Simulation summary

Y2Ni4AlGe3 (space group P-4m2), -3% uniaxial strain along [100] | DFT (PBEsol) | average volume per atom: 15 Å³/atom
TiPdGe (space group Pnma), ε<sub>biax</sub> = -0.5% in the (100) plane | r2SCAN meta-GGA | maximum distance from Ge to its first-shell neighbors: 2.795 Å | lattice strain perpendicular to the (100) planes: 0.511 %
ordered In<sub>0.5</sub>Al<sub>0.5</sub>As<sub>0.5</sub>Sb<sub>0.5</sub> (space group P2<sub>1</sub>/m) | DFT (PBEsol) | mass density: 5.987 g/cm3 | average nearest-neighbor distance: 2.664 Å | a: 3.756 Å | b-axis lattice constant: 4.969 Å | lattice parameter c: 10.10 Å | β (conventional cell): 94.96 °
LiSmPd<sub>2</sub>P<sub>2</sub> (space group P-3m1), uniaxially strained by +1.2% along [1-100] | DFT (PBEsol) | net magnetization: 0.9 Bohr magnetons per atom